Simulation summary

an isolated pair of neutral Ar and Lu atoms, lowest electronic state found, spin-unrestricted by scalar-relativistic r2SCAN => net number of unpaired spins (3.5 Å apart) 1